am-InGaZnO₄, O atom (bonded to 2 In and 1 Zn; to 2 In and 2 Zn without the defect; 2.53 Å from the defect) at interstitial H (charge -1; as H on metal; nearest metals Ga at 1.6 Å, Zn at 1.7 Å, In at 2.9 Å, Zn at 3.0 Å and Zn at 3.5 Å); HSE06 on r2SCAN geometries (remark: such values missed their lab check; a learned potential made the glass; usually not the lowest form at this charge; includes a lasting rearrangement of the glass); ¹⁷O quadrupole coupling C_Q (eQV_zz/h): 4.15 MHz